Calculated properties

compound & symmetry & theory & result \\
\hline
S4 Sn1 V1 & Imma, No. 74 & DFT-PBEsol & longitudinal speed of sound in a polycrystal 4.258 km/s; transverse speed of sound in a polycrystal 2.498 km/s; elastic Debye temperature 300.0 K \\
K2SiAsP & Ima2 & DFT-PBEsol & longitudinal speed of sound in a polycrystal 4.016 km/s; transverse speed of sound in a polycrystal 2.187 km/s; elastic Debye temperature 239.9 K \\
Fe1 Pt2 Ti1 & I4/mmm, No. 139 & DFT-PBEsol & longitudinal speed of sound in a polycrystal 5.197 km/s; transverse speed of sound in a polycrystal 2.887 km/s; elastic Debye temperature 397.0 K \\
Cd1 Hg1 Mg2 Se4 & Cm, No. 8 & N12 & longitudinal speed of sound in a polycrystal 3.651 km/s; transverse speed of sound in a polycrystal 1.773 km/s; elastic Debye temperature 197.1 K \\
Be3 Hg1 S2 Te2 & Cmm2, No. 35 & DFT-PBEsol & longitudinal speed of sound in a polycrystal 4.420 km/s; transverse speed of sound in a polycrystal 2.394 km/s; elastic Debye temperature 290.4 K \\
Mn1 N3 Sr1 Zr1 & P2$_{1}$/m, No. 11 & DFT-PBEsol & longitudinal speed of sound in a polycrystal 5.987 km/s; transverse speed of sound in a polycrystal 3.479 km/s; elastic Debye temperature 472.7 K \\
Co4 Mo4 Rh3 Ru5 & Fmm2, No. 42 & DFT-PBEsol & longitudinal speed of sound in a polycrystal 6.838 km/s; transverse speed of sound in a polycrystal 3.872 km/s; elastic Debye temperature 545.7 K \\
Cu2 Ni2 Rh1 Ta1 & Imm2, No. 44 & DFT-PBEsol & longitudinal speed of sound in a polycrystal 5.640 km/s; transverse speed of sound in a polycrystal 2.993 km/s; elastic Debye temperature 433.7 K \\
As3 B4 P1 & P$\bar{4}$3m, No. 215 & MACE-MPA-0 (machine-learned potential) & longitudinal speed of sound in a polycrystal 7.813 km/s; transverse speed of sound in a polycrystal 4.227 km/s; elastic Debye temperature 593.0 K \\
Bi3 Li4 Sb1 Sr4 & I4mm, No. 107 & DFT-PBEsol & longitudinal speed of sound in a polycrystal 3.388 km/s; transverse speed of sound in a polycrystal 2.043 km/s; elastic Debye temperature 221.2 K \\
Au2 Pb3 Sn1 Sr3 & Cm, No. 8 & DFT-PBEsol & longitudinal speed of sound in a polycrystal 2.760 km/s; transverse speed of sound in a polycrystal 1.454 km/s; elastic Debye temperature 157.1 K \\
L12 Co$_{3}$Pd & - & MACE-MPA-0 (machine-learned potential) & longitudinal speed of sound in a polycrystal 5.780 km/s; transverse speed of sound in a polycrystal 3.234 km/s; elastic Debye temperature 466.1 K \\
antifluorite beryllium carbide & - & PET-MAD-S 1.6 (machine-learned potential) & longitudinal speed of sound in a polycrystal 13.87 km/s; transverse speed of sound in a polycrystal 9.508 km/s; elastic Debye temperature 1632 K \\
As4 Ga3 In5 P4 & Cm, No. 8 & MACE-MPA-0+D3(BJ) (machine-learned potential) & longitudinal speed of sound in a polycrystal 4.591 km/s; transverse speed of sound in a polycrystal 2.399 km/s; elastic Debye temperature 273.1 K \\
Ge1 Pt1 Sn1 & F$\bar{4}$3m, No. 216 & PET-MAD-S 1.6 (machine-learned potential) & longitudinal speed of sound in a polycrystal 3.379 km/s; transverse speed of sound in a polycrystal 1.392 km/s; elastic Debye temperature 171.5 K \\
Br1 Ca3 Cl2 P1 & P4/mmm, No. 123 & DFT-PBEsol & longitudinal speed of sound in a polycrystal 5.392 km/s; transverse speed of sound in a polycrystal 3.187 km/s; elastic Debye temperature 353.5 K \\
Al4 As1 B4 P2 Sb5 & P1, No. 1 & PET-MAD-S 1.6 (machine-learned potential) & longitudinal speed of sound in a polycrystal 5.419 km/s; transverse speed of sound in a polycrystal 3.152 km/s; elastic Debye temperature 379.9 K \\
Li3 Ru2 Zn1 Zr6 & I4mm, No. 107 & DFT-PBEsol & longitudinal speed of sound in a polycrystal 4.697 km/s; transverse speed of sound in a polycrystal 2.394 km/s; elastic Debye temperature 307.1 K \\
Ga2 Ti1 Zr2 & P4/mbm, No. 127 & DFT-PBEsol & longitudinal speed of sound in a polycrystal 5.827 km/s; transverse speed of sound in a polycrystal 3.409 km/s; elastic Debye temperature 426.4 K \\
Co1 Ni1 Ru2 & R$\bar{3}$m, No. 166 & DFT-PBEsol & longitudinal speed of sound in a polycrystal 6.649 km/s; transverse speed of sound in a polycrystal 3.774 km/s; elastic Debye temperature 545.9 K \\
half-Heusler HfRhAs & F-43m & PET-OMat-S+D3(BJ) (machine-learned potential) & longitudinal speed of sound in a polycrystal 4.743 km/s; transverse speed of sound in a polycrystal 2.338 km/s; elastic Debye temperature 297.4 K \\
Cs2MnBr6 & Fm-3m & MACE-MPA-0 (machine-learned potential) & longitudinal speed of sound in a polycrystal 1.835 km/s; transverse speed of sound in a polycrystal 1.094 km/s; elastic Debye temperature 107.5 K \\
Ag3 Cd5 Mg1 Y3 & Imm2, No. 44 & DFT-PBEsol & longitudinal speed of sound in a polycrystal 3.735 km/s; transverse speed of sound in a polycrystal 1.831 km/s; elastic Debye temperature 222.2 K \\
Gd1 O6 Sc2 Y1 & Pmn2$_{1}$, No. 31 & DFT-PBEsol & longitudinal speed of sound in a polycrystal 7.011 km/s; transverse speed of sound in a polycrystal 3.809 km/s; elastic Debye temperature 550.0 K; hole mass (harmonic mean over directions) 0.990 m_e \\